In2MgCa3 (space group No. 123) by DFT (r2SCAN) -> L* value 82, CIELAB a* -2, colour coordinate b* 2, CIELAB chroma C* 3
Mn2AgTlBr8 (space group No. 147) by r²SCAN+U+rVV10 -> mean Bader charge on thallium atoms 0.77 e, mean Bader charge on silver atoms 0.70 e, mean Bader charge on manganese atoms 1.32 e, mean Bader charge on bromine atoms -0.51 e
PdGd2BaO5 (space group No. 127) by DFT (r2SCAN) -> size of the Gd NMR quadrupolar coupling CQ 314 MHz, highest pure quadrupole resonance frequency of gadolinium 157 MHz
Al7Pd4Y3 (space group No. 12) by DFT (r2SCAN) -> DOS at EF 0.47 per eV per atom
Au5Zn3In (space group P63/mcm) by DFT (r2SCAN) -> DOS at EF 0.20 per eV per atom
AgCa2SbSe4 (space group No. 10) by r²SCAN+rVV10 shifted to the HSE06 gap -> n(0) 3.00, high-frequency dielectric constant ε∞ 8.97, refractive index at 589 nm 3.59, birefringence in the long-wavelength limit 0.138, birefringence Δn at 589 nm 0.275, optical absorption edge at 1 μm⁻¹ (direct transitions only) 1.58 eV
SrLiKBr4 (space group No. 11) by r²SCAN+rVV10 shifted to the HSE06 gap -> optical absorption edge at 1 μm⁻¹ (direct transitions only) 5.53 eV, theoretical absorption onset energy minus bandgap 0.17 eV, optical absorption edge at 10 μm⁻¹ (direct transitions only) 6.47 eV, α at 589 nm (direct transitions only) 0.00 per μm, limiting efficiency of a 0.5-micrometre-thick solar cell based on the direct absorption spectrum 0.0 %
Pt2Ba3Sb3 (space group No. 63) by r²SCAN+rVV10 -> 5p orbital population per Ba atom (occupied states) 6.0, Ba 5p-band center vs. EF (occupied states) -13.53 eV, 5d orbital population per Pt atom (occupied states) 9.3, Pt 5d-band center vs. EF (occupied states) -2.76 eV, 5s orbital population per Sb atom (occupied states) 1.7, Sb 5s-band center vs. EF (occupied states) -9.25 eV